Simulation summary

MS-PBEl predicts that ZrSSe (space group P63mc) (remark: doubtful: it includes the strain energy of another functional's geometry) has an energy relative to the P3m1 structure of -0.53 meV/atom.